DFT results

Crystal; Space group; Case; Functional; Remark; Result
hexagonal CoCu; No. 187; (11-20) facet, 7.5 Å thick; GGA-PBEsol; -; "electronic density of states near the Fermi level (within about 0.2 eV) 1.116 states/eV per atom; DOS spin polarization near EF -68.52 %; maximum site-projected spin moment 1.834 μB"
orthorhombic PtPdSi2; No. 26; (0 1 0) facet, 6.0 Å thick; RPBE; -; electronic density of states near the Fermi level (within about 0.2 eV) 0.494 states/eV per atom
hexagonal ordered Ta0.5Nb0.5N; No. 187; (11-20) facet, 5.9 Å thick; DFT-LDA; -; electronic density of states near the Fermi level (within about 0.2 eV) 0.645 states/eV per atom
monoclinic PtCu2Al2; No. 12; (0 0 1) facet, 8.9 Å thick; r²SCAN; -; electronic density of states near the Fermi level (within about 0.2 eV) 0.290 states/eV per atom
RuNiSi2; -; (110) film, about 8 Å thick; GGA-PBEsol; -; electronic density of states near the Fermi level (within about 0.2 eV) 0.567 states/eV per atom
Ag2CuSn; P21/m; -; DFT-LDA; -; electronic density of states near the Fermi level (within about 0.2 eV) 0.254 states/eV per atom
face-centered cubic Pt; -; (0 0 1) facet, 7.8 Å thick; LDA (VWN)+SOC; -; electronic density of states near the Fermi level (within about 0.2 eV) 1.649 states/eV per atom
rhombohedral PtPd2Bi3; No. 167; (11-20) facet, 11.2 Å thick; GGA-PBEsol; doubtful; electronic density of states near the Fermi level (within about 0.2 eV) 0.678 states/eV per atom
cubic AgY; No. 221; -; r²SCAN; -; "electronic density of states near the Fermi level (within about 0.2 eV) 0.596 states/eV per atom; mean Fermi speed 6.012 10⁵ m/s"
NbH; I4/mmm; (001) surface, 9.8 Å film; DFT-LDA; -; electronic density of states near the Fermi level (within about 0.2 eV) 0.952 states/eV per atom
α′-CoFe; -; (1 1 0) facet, 11.9 Å thick; GGA-PBEsol; -; "electronic density of states near the Fermi level (within about 0.2 eV) 0.628 states/eV per atom; DOS spin polarization near EF -49.97 %; maximum site-projected spin moment 2.852 μB"
monoclinic NbSnS4; No. 10; two-dimensional (2D) nanosheet, number of layers: 2; PBE+D3(BJ); -; electronic density of states near the Fermi level (within about 0.2 eV) 0.423 states/eV per atom